Computed values

La$_{2}$MgRuO$_{6}$ (#148), Al$_\text{i}$
functional: DFT (r2SCAN)
remark: with the framework broken
interstitial aluminum binding energy: -0.67 eV

Zr$_{3}$TiN$_{4}$ (#166), Al$_\text{i}$
functional: DFT (r2SCAN)
interstitial aluminum binding energy: -5.61 eV
insertion voltage for a single Al atom: -1.87 V
effective volume of one added aluminum atom: 19.5 Å^3
change in total magnetic moment of the cell on adding one Al atom: 0.00 μB

NbW5 (Cmmm), interstitial Al
functional: DFT (r2SCAN)
interstitial aluminum binding energy: -7.82 eV
insertion voltage for a single Al atom: -2.61 V
effective volume of one added aluminum atom: 23.1 Å^3
change in total magnetic moment of the cell on adding one Al atom: 0.00 μB

In2AsP (P-4m2), interstitial Al
functional: r2SCAN+rVV10
remark: with one In atom pushed out of its site, sensitive to the k-mesh, may include the filling of a band, with the framework broken
interstitial aluminum binding energy: -2.80 eV

Zr$_{4}$N$_{5}$ (#12), Al$_\text{i}$
functional: DFT (r2SCAN)
remark: with one Zr atom pushed out of its site, with the framework broken
interstitial aluminum binding energy: 0.49 eV

Gd$_{2}$Mo$_{3}$O$_{12}$ (#32), Al$_\text{i}$
functional: DFT (r2SCAN)
interstitial aluminum binding energy: 0.82 eV
insertion voltage for a single Al atom: 0.27 V
effective volume of one added aluminum atom: -8.9 Å^3
change in total magnetic moment of the cell on adding one Al atom: 3 μB

ZnBeGe$_{2}$N$_{4}$ (#82), Al$_\text{i}$
functional: DFT (r2SCAN)
remark: with one Be atom pushed out of its site, may include the filling of a band, with the framework broken
interstitial aluminum binding energy: -4.46 eV

Sr4Zr4O11 (Pm), interstitial Al
functional: DFT (r2SCAN)
interstitial aluminum binding energy: -4.35 eV
insertion voltage for a single Al atom: -1.45 V
effective volume of one added aluminum atom: 14.7 Å^3
change in total magnetic moment of the cell on adding one Al atom: 1 μB

Hf5Si3N (P63/mcm), interstitial Al
functional: DFT (r2SCAN)
remark: with the framework broken
interstitial aluminum binding energy: -4.72 eV

ScHf$_{2}$N$_{3}$ (#164), Al$_\text{i}$
functional: DFT (r2SCAN)
interstitial aluminum binding energy: -8.29 eV
insertion voltage for a single Al atom: -2.76 V
effective volume of one added aluminum atom: 15.5 Å^3
change in total magnetic moment of the cell on adding one Al atom: 0.00 μB

H-type La$_{2}$Si$_{2}$O$_{7}$, Al$_\text{i}$
functional: DFT (r2SCAN)
interstitial aluminum binding energy: -3.16 eV
insertion voltage for a single Al atom: -1.05 V
effective volume of one added aluminum atom: 28.8 Å^3
change in total magnetic moment of the cell on adding one Al atom: 1 μB

Sc5Si3 (P63/mcm), interstitial Al
functional: DFT (r2SCAN)
remark: with one Si atom pushed out of its site, with the framework broken
interstitial aluminum binding energy: -1.23 eV